* amorphous form of InGaZnO₄, In atom (bonded to 5 O; 2.98 Å from the defect) at an O vacancy (charge +2; the missing O was bonded to 1 In, 1 Ga and 1 Zn; nearest metals In at 2.1 Å, Ga at 2.3 Å, Zn at 2.4 Å, In at 3.0 Å and In at 3.4 Å): DFT-r2SCAN (remark: such values missed their lab check, which had only other elements; a learned potential made the glass) ¹¹⁵In quadrupolar coupling constant C_Q 236 MHz, EFG asymmetry parameter η 0.76
* amorphous phase of In-Ga-Zn-O with 3:1:2 cation stoichiometry, In atom (with a share of the trapped electrons; neighbours O at 2.18, 2.18, 2.25, 2.38 and 2.52 Å; nearest metal Zn at 3.23 Å; 5.09 Å from the defect) at interstitial H (charge -1; as a hydroxyl; nearest metals Ga at 2.5 Å, In at 2.8 Å, Zn at 2.8 Å, Zn at 3.2 Å and Ga at 3.3 Å): DFT-r2SCAN (remark: such values missed their lab check, which had only other elements; a learned potential made the glass; it may ionize in a larger cell; metals trap two of the electrons, and in HSE06 such forms are almost never as stable as charge +1; the sign means little, as η is near 1) ¹¹⁵In quadrupolar coupling constant C_Q -157 MHz, EFG asymmetry parameter η 0.90